Computed values

At the r2SCAN+rVV10 level, the reaction SiH4 → SiH3* + H* (opening one of the surface's Si-Si bonds) on H-terminated Si(110) (one H per top-layer Si atom) (slab cell with a surface area of 1.25 nm²) shows a Si-Si separation at the saddle point (bond formed in the reaction) of 2.45 Å, a H–Si separation at the saddle point for the bond that forms of 1.80 Å, a dTS(Si–H) of the bond cleaved in the reaction of 1.93 Å, a Si-Si distance at the transition state, for a bond that the reaction breaks of 2.50 Å and a TS imaginary frequency (lower bound) of 638 1/cm.